First-principles data

Crystal & Symmetry & System & Theory & Remark & Result \\
\hline
Sr₄CaO₅ (strontium calcium oxide) & I4/m, #87 & (110) facet, 5.6 Å thick layer & vdW-DF & - & E_vac − E_VBM 2.85 eV \\
CsKNaP & P-3m1 & (10-10) surface, 9.0 Å film & PBEsol & - & CBM depth below vacuum 1.79 eV \\
Ga7AlTe4Se4 & P3m1 & Ge substituting for Ga (site 5 of 7), 1 in 21 & rVV10 & doubtful & net magnetic moment of the simulation cell (spin only) 0.305 μ_B; maximum spin magnetic moment on a single atom 0.037 μ_B \\
Hf₅Zn₃ intermetallic & P4/mmm, #123 & (110) facet, 9.0 Å thick layer & r2SCAN & - & N(E) within ~0.2 eV of EF 0.924 states/eV per atom \\
SrIrZn₂ intermetallic & R3̄m, #166 & (112̄0) facet, 6.4 Å thick layer & r2SCAN & doubtful: the cell's symmetry or starting geometry may have kept it from a lower structure & γ_surf 1.16 J/m² \\
TiIrGe (titanium iridium germanide) & P6̄2c, #190 & neutral germanium-on-iridium antisite (10-fold site), supercell of 36 atoms & SCAN & - & N(E) within ~0.4 eV of EF 0.445 states/eV per atom \\
NiAs-type NbS & P63/mmc & (10-10) surface, 8.5 Å film & LDA & - & vacuum work function 4.55 eV \\
Ge2PtS2Te2 & - & neutral Pt vacancy in a sheet, 35-atom cell & HISS & - & E_vac − E_VBM 6.37 eV \\
NbFeIr₂ intermetallic & P4/mmm, #123 & titanium atom occupying a niobium lattice site, 1 out of 8 & r2SCAN & - & N(E) within ~0.4 eV of EF 0.691 states/eV per atom; spin polarization near EF -8.34 %; net magnetic moment of the simulation cell (spin only) 15.3 μ_B; maximum spin magnetic moment on a single atom 2.404 μ_B \\
Ba₅Zn₄Ga intermetallic & P4/mmm, #123 & - & HISS & - & calculated electronic band gap 0.00 eV \\
Zr₇C₃N₄ & C2/m, #12 & neutral vacant zirconium site (site 1 of 4), 42 atoms per supercell, pure elements as reference & HSE06 & doubtful: it includes the strain energy of another functional's geometry & formation energy 6.32 eV \\
W₈Cr intermetallic & I4/mmm, #139 & - & HSE06 & doubtful: it includes the strain energy of another functional's geometry & ΔEf 0.15 eV/atom \\
HfAu₅Zn₄ intermetallic & P4/mmm, #123 & - & MACE-MPA-0 (machine-learned potential) & - & cell volume per atom 16.8 Å3/atom \\
Cs₂AgAuF₆ (cesium silver gold fluoride) & I4/mmm, #139 & - & r2SCAN & - & ΔEf -2.03 eV/atom \\
CsLiAg₂Br₄ (cesium lithium silver bromide) & I222, #23 & - & BLYP & - & hole eff. mass (directional harmonic avg.) 0.907 mₑ \\
CoNi3 & P-6m2 & neutral Ni-on-Co antisite, 36-atom cell, Ni-rich & PBEsol & - & formation energy 0.12 eV \\
Rb2HgGeSe4 & - & (001) film, about 14 Å thick (on the ordered crystal's own axes), with S for the outermost Se & N12 & - & vacuum work function 4.98 eV \\
AgAlO2 & P63/mmc & (10-10) surface, 5.0 Å film & HSE06 & - & average nearest-neighbour interatomic distance 1.895 Å; distance between the top and bottom atomic planes of the slab 4.432 Å; min. internuclear distance 1.811 Å \\
Ta₂W₃ intermetallic & R3̄m, #166 & (112̄0) facet, 9.0 Å thick layer & HSE06 & - & vacuum work function 4.83 eV \\
KNa₂PO₃S & Cm, #8 & neutral vacant potassium site, supercell of 32 atoms & r2SCAN & - & average outward displacement of the defect's nearest neighbors 0.114 Å; maximum host-atom displacement 0.442 Å \\
Ti₂Ni intermetallic & Fd3̄m, #227 & molybdenum atom occupying a titanium lattice site (6-fold site), 1 out of 16 & rVV10 & doubtful: it includes the strain energy of another functional's geometry & substitution energy E_sub 0.56 eV \\
K₃CrO₈ (potassium chromium oxide) & I4̄2m, #121 & neutral vacant potassium site (8-fold site), supercell of 24 atoms & PBEsol+U & doubtful: the moment doesn't fit the electron count, so bands are partly filled on this k-mesh & net magnetic moment of the simulation cell (spin only) 2.39 μ_B; maximum spin magnetic moment on a single atom 1.392 μ_B \\
CoAu2Zn5 & I4/mmm & (100) surface, 7.9 Å film & r2SCAN & - & average nearest-neighbour interatomic distance 2.505 Å; distance between the top and bottom atomic planes of the slab 6.176 Å; min. internuclear distance 2.418 Å \\
TaNb₇AsP₇ & P2, #3 & neutral tantalum-on-niobium antisite (site 1 of 5), supercell of 32 atoms & rev-vdW-DF2 & - & N(E) within ~0.4 eV of EF 0.270 states/eV per atom \\